Crystal; System; Theory; Remark; Result
bare AlN(10-10); ordered monolayer of the phosphonic acid C6H7O3P (R-PO(OH)2 → RPO3H* + H*, R = phenyl, H* on a surface anion), 4.32 molecules per nm², 2 per cell; rev-vdW-DF2; "not checked against measurements; protons moved, so the layer isn't quite the equation's product; the molecules pull a cation off the surface, and may etch it"; "energy of reaction per attached molecule starting from the unfunctionalised substrate and the gas (negative if downhill) -5.86 eV; reaction energy per unit area relative to the uncoated surface and gas-phase molecules (negative = favorable) -25.3 eV/nm²"
bare RuAl(110); ordered monolayer of the carboxylic acid C8H8O2 (R-COOH → RCOO* + ½ H2, R = benzyl), 3.19 molecules per nm², 2 per cell; optB88-vdW on rev-vdW-DF2 geometries; "not checked against measurements; r2SCAN+rVV10's magnetism here may be an artefact; a ring has leant over, and binds through its carbons"; energy of reaction per attached molecule starting from the unfunctionalised substrate and the gas (negative if downhill) -2.06 eV